First-principles data

Cu3SbTe4 in P-43m by DFT (LDA) → density of states within about 0.2 eV of the Fermi level 0.407 states/eV per atom